DFT results

Task: estimate the PBEsol result for LiNb2Zn (P4/nmm).
Answer: formation energy from the elements 0.01 eV/atom

Task: estimate the r2SCAN+rVV10 result for Ti(NH3)2(CH4)F4·H2O (P1).
Answer: formation energy from the elements -1.26 eV/atom